With r²SCAN, we obtain for an In atom (neighbours O at 2.12, 2.12, 2.15 and 2.36 Å; nearest metal Zn at 2.91 Å; 1.93 Å from the defect) with the most spin in its sphere at an O vacancy (charge +1; the missing O was bonded to 1 In and 3 Zn; nearest metals In at 1.9 Å, Zn at 2.0 Å, Zn at 2.1 Å, Zn at 2.3 Å and Zn at 3.4 Å) in amorphous oxide of In and Zn in the atomic ratio 1:3 (remark: not checked against measurements; a learned potential made the glass; it may ionize in a larger cell; this method's Ga and In couplings were 30 to 70% too small in two measured radicals; the isotropic part lacks core polarization; this form is never the stable one in HSE06) an a_iso(¹¹⁵In) of 3084 MHz, a smallest-magnitude principal value of the ¹¹⁵In hyperfine tensor of 3010 MHz, a ¹¹⁵In HFCC (intermediate-magnitude principal component) of 3013 MHz and a principal ¹¹⁵In hyperfine coupling constant of greatest magnitude of 3228 MHz.
With transition-state theory on optB88-vdW//r²SCAN+rVV10, we obtain for tetrakis(dimethylamido)hafnium adsorbed on a full inhibitor layer of pyridine (bound by pyridine → C5H4N* + ½ H2; 4.6 per nm²), less one molecule per cell, on clean (110) surface of molybdenum (cell footprint 1.54 nm²) (remark: not checked against measurements; with estimated vibrations) a 150 °C rate constant for desorption as the intact molecule, as log10(k/s⁻¹) of 10.9 and a 250 °C rate constant for desorption as the intact molecule, as log10(k/s⁻¹) of 12.5.
With scalar-relativistic Hartree-Fock, we obtain for the Zn–In pair (neutral atoms, isolated) (pair energy minus the sum of the isolated-atom energies, lowest state found) (remark: not checked against measurements) an interatomic potential energy U(r) at r = 2.2 Å of 1.601 eV, an interatomic potential energy U(r) at r = 2.4 Å of 0.777 eV and an interatomic potential energy U(r) at r = 2.6 Å of 0.379 eV.
With r²SCAN, we obtain for the N PKA in AlN (aluminium nitride) (space group P63mc) (hexagonal wurtzite lattice, struck atom bound to 4 aluminum atoms, cell of 192 atoms at 0 K, a single 39.1 eV recoil in the [-0.37 1 -0.63 0.32] direction, 20° from heading straight for a bonded atom, initial line of flight missing the aluminum atom 1.8 Å ahead by 0.7 Å) (remark: not checked against measurements) an excess energy of the relaxed damaged cell over the undamaged cell of 9.42 eV.
Calculations on the gas-phase reaction Ru(tmm)(CO)3 → Ru(CO)3 + tmm (tmm: trimethylenemethane) with r²SCAN+rVV10//PBE0-D3(BJ) (remark: not checked against measurements; a species has a lower, rearranged form) yield a reaction enthalpy at 298 K of 411.7 kJ mol⁻¹.
With HSE06 on r²SCAN+rVV10 geometries, we obtain for a free-standing HfO2 slab (parent phase: polar orthorhombic Pca21, orientation: (101), cation layers: 6) (polar direction c, 36 Å² surface cell with 1 H⁺ attached to the negative face and 1 OH⁻ to the positive face) (remark: this method missed its lab check; sensitive to the arrangement of H; the k-mesh can miss a band edge) an E_vac − E_VBM(bulk) at the positive polar surface of 7.09 eV and an ionization energy (IE) from the bulk VBM at the face with negative polarization charge of 6.91 eV.
Calculations on HfO2 (polar orthorhombic Pca2₁) doped with Mg on 3.12% of the cation sublattice and charge-balanced by vacancies on 1.56% of O sites ((111) film, +1% epitaxial strain, one Hf31MgO63 SQS supercell) with r²SCAN+rVV10 (remark: not checked against measurements) yield a unit-cell parameter a of 5.249 Å, a b-axis lattice constant of 5.040 Å and a unit-cell parameter c of 5.068 Å.
Calculations on an O atom (bonded to 2 In and 1 Zn; 2.81 Å from the defect) at an O vacancy holding one H (charge -1; as H on metal; the missing O was bonded to 1 In, 1 Ga and 2 Zn; nearest metals Ga at 1.7 Å, Zn at 2.0 Å, Zn at 2.4 Å, In at 3.1 Å and Ga at 3.2 Å) in amorphous InGaZnO4 with LAK on r²SCAN geometries (remark: such values missed their lab check; a learned potential made the glass; it may ionize in a larger cell; metals trap two of the electrons, and in HSE06 such forms are almost never as stable as charge +1; the sign means little, as η is near 1) yield a ¹⁷O C_Q of -5.05 MHz.
With HSE06, we obtain for F_O in amorphous In-Ga-Zn-O (In:Ga:Zn = 1:3:6) (site-averaged, Fermi level at the conduction band minimum (n-type limit), ½F2 and ½O2 references) (remark: a learned potential made the glass; not checked against measurements) an E^f (q = +1) of -0.50 eV.
Calculations on the gas-phase dissociation MoO2ClI → MoOClI + O with PBE0-D3(BJ)//ωB97X-D3(BJ) (remark: not checked against measurements) yield a bond strength (BDE, 0 K) of 5.82 eV.
Calculations on the complex formed by iron incorporated on the gallium sublattice and a gallium-site vacancy in GaN (gallium(III) nitride) (charge -2, spin 3, about C1 symmetry, nucleus: N with 3 Ga at 1.92 to 1.93 Å, 3.88 Å from the atom with the most spin) with r²SCAN on HSE06 geometries yield a ¹⁴N nuclear quadrupole coupling constant of 3.58 MHz and a site spin magnetisation (Voronoi-cell integration) of 0.785 electrons.
Calculations on the reaction Ru(tmm)(CO)3 → Ru(CO)3* + tmm* (Ru(tmm)(CO)3 = tricarbonyl(trimethylenemethane)ruthenium) at a full inhibitor layer of hexanethiol (bound by HexSH → C6H13S* + ½ H2; 6.1 per nm²), less one molecule per cell, on bare Cu(111) (1.48 nm² cell, gas at 10 Pa) with transition-state theory on optB88-vdW//r²SCAN+rVV10 (remark: not checked against measurements; a surface atom is drawn up, over an unknown barrier; from a constrained structure, not a true saddle; with estimated vibrations) yield a log10 of the first-order rate constant for reaction of the adsorbed species, in s⁻¹, at 250 °C of -25.4.
With scalar-relativistic PBE0, we obtain for the He–Rh pair (neutral atoms, isolated) (CM-frame energies, classical scattering off the repulsive wall of the lowest electronic state found) (remark: not checked against measurements) an elastic momentum-transfer cross section Qm at 100 eV of 1.50 Å², an elastic momentum-transfer cross section Qm at 300 eV of 0.789 Å², an elastic momentum-transfer cross section Qm at 1000 eV of 0.333 Å² and an elastic momentum-transfer cross section Qm at 3000 eV of 0.119 Å².
Calculations on interstitial O in rhombohedral Sb2Te3 (space group R-3m) with HSE06 (remark: a lower state may be missing; a further charge may be stable; this method missed its lab check) yield a maximum stable charge state, q_max of 0.00 e and a lowest stable charge state q of -2 e.
Calculations on an In atom (bonded to 7 O; 3.27 Å from the defect) at interstitial H (charge -1; as a hydroxyl; nearest metals Zn at 2.6 Å, In at 2.7 Å, In at 2.8 Å, In at 3.0 Å and Ga at 3.2 Å) in a-InGaZnO (In:Ga:Zn = 2:2:1) with HSE06 on r²SCAN geometries (remark: such values missed their lab check, which had only other elements; a learned potential made the glass; metals trap two of the electrons, and in HSE06 such forms are almost never as stable as charge +1; includes a lasting rearrangement of the glass) yield a C_Q(¹¹⁵In) of 245 MHz.
Calculations on gaseous Pt(CO)(CNMe) (name: carbonyl(methyl isocyanide)platinum) with ωB97M-V//ωB97X-D3(BJ) (remark: not checked against measurements) yield an adiabatic electron affinity of 0.49 eV.